Calculated properties

1. Ta₂N (P3̄1m), molybdenum diffusion by exchange with a vacancy, substitutional on the Ta site, paired with V_Ta: r²SCAN (remark: not checked against measurements) binding energy of the solute–vacancy pair (positive values mean binding) 0.26 eV
2. β-ZrF4(100), ligand transfer F* + SiCl4 → Cl* + SiFCl3, which hands Cl to a top Zr atom (originally bonded to 6 F), 1.54 nm² cell: RPBE//r²SCAN+rVV10 (remark: not checked against measurements) pre-reaction adsorption energy, negative for a bound state 0.68 eV, reaction energy from the separated reactants to the adsorbed products, before desorption 0.71 eV, ΔE (separated reactants → separated products, most stable surface structure found) -0.08 eV
3. gas-phase electron-impact dissociative ionization GeOBr + e⁻ → O⁺ + GeBr + 2e⁻: CCSD(T)//ωB97X-D3(BJ) (remark: not checked against measurements) thermochemical threshold at 0 K 17.62 eV
4. H-terminated 4H-SiC(0001̄) with bilayer steps, reaction NH3(g) + H* → NH2* + H2(g) (exchange with a surface group; the two bonds swap partners) at a surface Si atom at a step's edge, 2.62 nm² slab cell: r²SCAN+rVV10 (remark: not checked against measurements) ΔE‡ (from the adsorbed state) 2.56 eV, TS energy vs. separated reactants 2.34 eV, Ea,rev (from adsorbed products) 2.77 eV, overall activation energy, largest rise from any state to a later one, with desorption included 2.56 eV